Computed values

CaPtSn (space group P31m), Ga substituting for Sn, 1 in 9
functional: r2SCAN
a: 7.341 Å
lattice constant c: 4.211 Å
average of the 4 shortest interatomic distances from the doping site: 2.741 Å
per-atom volume change ΔV/V_0: -1.093 %

MoPt2Cu (space group P4/mmm)
functional: PET-OMat-S (machine-learned potential)
remark: without LO-TO splitting
ω_max(Γ): 218 cm^-1

GaInP2(11-20) surface (space group P3m1, No. 156), 4.0 Å thick layer
functional: r2SCAN
ionization potential (IP): 5.9 eV

CsCl-type AlPd, substitutional Au on the Pd site (AuPd), 1/16 substitution
functional: HSE06
density of states within about 0.4 eV of the Fermi energy: 0.278 states/eV per atom

Y3AsS2 (space group Immm, No. 71)
functional: HISS
density of states within about 0.4 eV of the Fermi energy: 0.314 states/eV per atom

In3Sc4N7 (space group R3, No. 146), substitutional C on the N site (CN) (site 2 of 3), 1/14 substitution
functional: TPSS
remark: doubtful: it includes the strain energy of another functional's geometry
substitution energy: 3.4 eV

Ta4HfSi3(1 0 1) surface (space group I4/mcm, No. 140), 4.5 Å thick layer
functional: HISS
theoretical electronic band gap: 0.0 eV

γ′-tetracobalt nitride, substitutional Mg on the Co site (MgCo) (12-fold site), 3.12% Mg-doped
functional: PBEsol
a: 3.680 Å
average of the 12 shortest interatomic distances from the doping site: 2.725 Å
per-atom volume change ΔV/V_0: 0.813 %

GaFe3, (10-10) surface slab, film thickness ~13 Å
functional: PBEsol+DMFT
theoretical electronic band gap: 0.0 eV

PdPt5(1 1 0) surface (space group P4/mmm, No. 123), 3.9 Å thick layer
functional: GAM
WF: 5.4 eV

PdIn2 (space group C2/m), Ge substituting for In (11-fold site), 1 in 24
functional: HSE06
density of states within about 0.4 eV of the Fermi energy: 0.313 states/eV per atom

MnSr3N3(0001) surface (space group P6_3/m, No. 176), 10.4 Å thick layer
functional: HSE06
net magnetization: 0.1 μB/atom

GdBaO2(11-20) surface (space group R-3m, No. 166), 5.3 Å thick layer
functional: PBEsol+SOC
WF: 2.4 eV

Y2PdSe (space group R-3m), Cl substituting for Se, 1 in 7
functional: vdW-DF-cx
remark: doubtful: it includes the strain energy of another functional's geometry
substitution energy: 0.0 eV

HfTiNiSi2 (space group I-4m2), Sc substituting for Hf, 1 in 5
functional: optB86b-vdW
remark: doubtful: it includes the strain energy of another functional's geometry
substitution energy: -0.5 eV

RhMnTe, (110) surface slab, slab thickness of about 11 Å, surface indexed in the ordered cell
functional: PBEsol+DMFT
largest persistent d-electron local moment in the paramagnet: 3.969 Bohr magnetons
largest instantaneous d-shell moment m_inst: 4.053 Bohr magnetons